HSE06+D3(BJ) gives neutral Va_F (site 1 of 3) in MgB2F8 in C2/m (33-atom simulation cell) a calculated largest E_g near the Fermi energy of 5.090 eV, a calculated ε(lowest unoccupied) − ε(highest occupied) of 3.499 eV, a total spin magnetic moment of the cell of 1 Bohr magnetons and a largest atomic spin magnetic moment of 0.142 Bohr magnetons.
HSE06 predicts that Ca substituting for Mg in Mg2AuIn in P4/mmm (1 in 16) has a DOS near E_F (about ±0.4 eV) of 0.313 states/eV per atom.